Computed values

monoclinic HfTaSe₃Te (Pm, monoclinic) by PBE+D3(BJ) → average DOS within approximately ±0.4 eV of the Fermi level 0.412 states/eV per atom
rhombohedral LiAgCl₂ (R-3m, rhombohedral) by PBE0@PBE → calculated energy band gap 4.94 eV
CdSnAsP (Cc) by DFT-PBEsol → compression modulus 59 GPa
MgAs2O6 (P42/mnm) by MACE-MPA-0 (machine-learned potential) → formation enthalpy -1.65 eV per atom
monoclinic MgCd₃Hg₂Zn₂Te₈ (C2, monoclinic) by DFT-PBE → mass density 5.785 g cm⁻³, mean nearest-neighbor separation 2.752 angstrom, a-axis lattice constant 9.194 angstrom, length of lattice vector b 13.00 angstrom, unit-cell parameter c 9.197 angstrom, β angle of the conventional unit cell 90.00 deg
trigonal Mg₃Zn₂CdO₆ (P31m, trigonal) by PBE+D3 (remark: doubtful: it includes the strain energy of another functional's geometry) → formation enthalpy -1.93 eV per atom
trigonal TaWMoN₃ (P3m1, trigonal), neutral nitrogen-site vacancy (next to 3 Ta and 3 W), 24-atom cell, from the pure elements by DFT-PBE (remark: doubtful: it includes the strain energy of another functional's geometry) → ΔE_f 2.10 eV
AuAgHg2 (Pmm2), under -1.5% of biaxial strain in the (001) plane (on the ordered crystal's own axes) by DFT-PBEsol → a-axis lattice constant 3.012 angstrom, length of lattice vector b 4.671 angstrom, unit-cell parameter c 5.314 angstrom